Crystal & Symmetry & System & Theory & Remark & Result \\
\hline
HfTi$_2$In & P4/mmm & - & r²SCAN & - & computed band gap 0.00 eV \\
P31c Si$_3$N$_4$(10$\bar{1}$0) deposited on Pnma LaGaO$_3$(100) & - & - & r2SCAN+rVV10 with HSE06 band edges & - & valence offset (film less substrate) 2.33 eV; conduction offset (film less substrate) 2.97 eV \\
NiTi$_2$Te$_6$ & P$\bar{3}$m1 & - & r²SCAN & - & density 6.30 g/cm³; energy above competing phases 7 meV/atom; cohesive energy 3.69 eV/atom; states at Fermi level 0.48 per eV per atom \\
Fm$\bar{3}$m CaS(100) grown on I$\bar{4}$ ZnIn$_2$Se$_4$(100) & - & - & r2SCAN+rVV10 & - & work of separation 0.278 J/m²; shortest distance across 3.26 Å; interface dipole -0.367 eV \\
AuGa$_2$ on top of InP(110) & - & - & r2SCAN with HSE06 band edges & this method failed a lab check: a barrier's change between two contacts on one III–V crystal; this method failed a lab check: a barrier's change between two nitrides or other such compounds on Si or Ge & electron barrier 0.387 eV; hole barrier 0.949 eV \\
ML PtSe$_2$ contacted by NiTe$_2$ & - & - & r2SCAN+rVV10 & - & unrelaxed work of separation 0.317 J/m²; spacing 3.26 Å; work function of the contact 4.67 eV; change of vacuum level on adding the sheet 0.154 eV \\
R$\bar{3}$m RbLuO$_2$(0001) deposited on R$\bar{3}$m KLuS$_2$(10$\bar{1}$4), lattice match 4 & - & - & r2SCAN+rVV10 with HSE06 band edges & - & valence offset (film less substrate) 2.34 eV; conduction offset (film less substrate) 4.22 eV \\
Sr7In3O2 & Cmmm & (110) surface & r²SCAN & - & work function 2.41 eV \\